Calculated properties

compound; case; functional; remark; result
aqueous equilibrium [Cu(C6H5N3)(H2O)2]⁺ + C6H5N3 ⇌ [Cu(C6H5N3)2(H2O)2]⁺; ligand, in any protonation state: benzotriazole; PBE0-D3(BJ)/SMD//B3LYP-D4 with 12 explicit outer waters; "the same calculation in ωB97M-V/SMD missed its lab check; the method's mean absolute error on like measurements is 3.3 log units"; log K for binding at 25 °C 2.6
reaction [Cr(C₂H₄NO₂)(H₂O)₄]²⁺ + C₂H₄NO₂⁻ ⇌ [Cr(C₂H₄NO₂)₂(H₂O)₂]⁺ + 2 H₂O in aqueous solution; ligand, in any protonation state: glycinate; ωB97M-V/SMD//B3LYP-D4 with 12 explicit outer waters; "this method missed its lab check; the method's mean absolute error on like measurements is 2.5 log units"; "log K for binding at 25 °C 8.5; standard free energy of reaction (ΔG°_r, 25 °C) -48.3 kJ/mol"
aqueous complexation of [Hg(C₂H₇NO)(H₂O)₃]²⁺ by C₂H₇NO yielding [Hg(C₂H₇NO)₂]²⁺ + 3 H₂O; ligand, in any protonation state: ethanolamine; PBE0-D3(BJ)/SMD//B3LYP-D4 with 12 explicit outer waters; "the same calculation in ωB97M-V/SMD missed its lab check; the method's mean absolute error on like measurements is 3.3 log units"; log K for binding at 25 °C 10.4
aqueous complexation of the [Sn(C₂H₄NO₂)(H₂O)₂]⁺ cation by the C₂H₄NO₂⁻ anion to produce [Sn(C₂H₄NO₂)₂] + 2 H₂O; ligand, in any protonation state: glycinate; ωB97M-V/C-PCM//B3LYP-D4 with no outer waters; the same calculation in ωB97M-V/SMD missed its lab check; log K for binding at 25 °C 19.8